Computed values

tetragonal Rb2NiCl5 (I4mm) by PBEsol+SOC -> largest spin moment on one atom 0.651 μB, largest orbital moment on one atom, in size 0.019 μB
delafossite YCuO2 (R-3m), point defect Sb_Cu, 1 of 7 replaced by r²SCAN+D3(BJ) (remark: doubtful: the result may have an error that comes from the set-up or the analysis) -> largest spin moment on one atom 0.269 μB
β-selenious anhydride (Pmc21), vanadium substituting for Se (site 2 of 2), 1 of 8 replaced by r²SCAN+rVV10 (remark: doubtful) -> largest spin moment on one atom 0.780 μB
trigonal FeCo2F6 (P-31m) by r²SCAN -> largest spin moment on one atom 3.780 μB